Calculated properties

## bismuth sulfide, free-standing 2D crystal, using the Bi2Se3 cell parameters
DFT (LDA) results
calculated bandgap energy: 0.7 eV

## lanthanum lutetium oxide (space group Pnma, no. 62), (010) plane strained biaxially by +1.6%
TPSS results
calculated bandgap energy: 4.4 eV
expt.: unstrained LaLuO3 (perovskite, Pnma): optical gap = 5.6 eV

## Ru3Ir (space group Imm2)
r2SCAN+rVV10 results
calculated bandgap energy: 0.0 eV

## Cd3GeIn2O8 (space group Cm, no. 8), (001) plane strained biaxially by -0.5%
DFT-PBEsol results
calculated bandgap energy: 0.3 eV